compound; space group; case; theory; remark; result
GeNiO3; R-3; R-3 ordered phase, 62% dissimilar pairs; rigid-ion Morse (force field); not the ground state; configurational energy relative to the ordered R-3 structure containing 25% unlike pairs 148.0 meV per atom
wurtzite magnesium telluride; P63mc; -; r²SCAN+rVV10; -; directionally averaged hole effective mass (harmonic mean) 0.500 m₀
NNbO2Pb; P4/mmm; at a pressure of 12 GPa; MACE-MPA-0 (machine-learned potential); -; atomic volume 13.2 Å3/atom
ordered Cd0.25Hg0.5Zn0.25Te; R3m; in the unit cell of PbHg2ZnTe4; DFT (r2SCAN); -; computed bandgap energy 0.00 eV
AlAuB4; P6/mmm; at a pressure of 6 GPa; DFT (r2SCAN); -; average DOS within approximately ±0.2 eV of the Fermi level 0.132 states/eV per atom
In3SiY3; Imm2; -; PET-OMat-S (machine-learned potential); -; frequency of the lowest Γ-point optical mode (negative values denote imaginary frequencies) 41.00 cm^-1
CeScNi2Bi2; P-4m2; -; DFT (r2SCAN); doubtful: it includes the strain energy of another functional's geometry; formation energy -0.66 eV atom⁻¹
BNiTi; P-3m1; -; RPA@r²SCAN; -; formation energy -0.46 eV atom⁻¹
P2Rh2Y; P4/nmm; -2% uniaxial deformation along [001]; DFT (r2SCAN); -; average transverse strain 0.729 %
Tl2NbO3F; I4mm; -1% uniaxial strain along [100]; DFT-PBEsol; -; atomic volume 16.5 Å3/atom
Cd3PbSeTe3; Pmm2; biaxially strained by +1% in the (001) plane, cell otherwise fixed; DFT (r2SCAN); -; "strain-induced change in total energy 1.424 meV per atom; average of the two in-plane principal stresses (tension taken as positive) 0.754 GPa"
NiPt4; I4/mmm; -; DFT (LDA); doubtful; spin polarization around the Fermi energy -6.01 %
GdOH; R-3m; -; GAM; -; formation energy -1.87 eV atom⁻¹
AgBi2HgSr2; P3m1; biaxially strained by +1.5% in the (0001) plane, cell otherwise fixed; hybrid DFT (HSE06); -; average DOS within approximately ±0.4 eV of the Fermi level 0.192 states/eV per atom
AuBr4Cl2Cs2Cu; I4/mmm; -2% uniaxial deformation along [100]; TASK; -; computed bandgap energy 0.65 eV
AgCo6Cu; Pmm2; at a pressure of 5 GPa; EAM (force field); -; atomic volume 11.7 Å3/atom